Calculated properties

Compound, Space group, Case, Theory, Isomer shift against InSb (Sb) [mm/s], Quadrupole coupling (Sb) [mm/s], Field gradient Vzz (Sb) [×10²¹ V/m²], Field gradient's asymmetry (Sb)
In1 Sb2 Zr6, P-62m, 121Sb Mössbauer effect, r²SCAN, 2.22, -2.36, 5.38, 0.00
Cr1 F4 Sb1, Pmn21, 121Sb Mössbauer effect, r²SCAN, -5.54, 35.59, -81.2, 0.35
Nb2 Sb1 V1, Ama2, 121Sb Mössbauer effect, r²SCAN, 3.34, 1.32, -3.00, 0.22
Pd5 Pt1 Sb2, Pbam, 121Sb Mössbauer effect, r²SCAN, 0.70, -0.35, 0.79, 0.18
AcSbO2Se, Cmcm, 121Sb Mössbauer spectrum, r²SCAN, -4.50, 10.43, -23.8, 0.16
CaAl2Sb2O7, R32, 121Sb Mössbauer spectrum, r²SCAN, -2.16, 15.09, -34.4, 0.00
In2 Sb1 Zr1, P4mm, 121Sb Mössbauer effect, r²SCAN, -0.26, -9.34, 21.3, 0.00
As3 Sb3 Sc10, P-62m, 121Sb Mössbauer effect, r²SCAN, 1.81, -3.46, 7.89, 0.05
CdSb2F8, C2/m, 121Sb Mössbauer spectrum, r2SCAN+rVV10, -7.02, 14.14, -32.3, 0.18
Co1 Sb2 Sc6, P-62m, 121Sb Mössbauer effect, r²SCAN, 1.80, 0.55, -1.26, 0.00
La3 Mn2 O14 Sb3, R-3m, 121Sb Mössbauer effect, r²SCAN, 7.84, 6.64, -15.1, 0.01
I6 K3 Sb1, P21/c, 121Sb Mössbauer effect, r2SCAN+rVV10, -8.62, -0.92, 2.10, 0.18
alpha-AgSbS2, C2/c, 121Sb Mössbauer spectrum, r²SCAN, -4.81, 10.44, -23.8, 0.30
B1 Rh6 Sb2, C2/m, 121Sb Mössbauer effect, r²SCAN, 1.88, 2.66, -6.07, 0.21
Mg5 Rh6 Sb1, Immm, 121Sb Mössbauer effect, r²SCAN, 3.51, 0.95, -2.16, 0.27
SrCuSbTe3, P21/m, 121Sb Mössbauer spectrum, r2SCAN+rVV10, -7.10, 2.73, -6.23, 0.43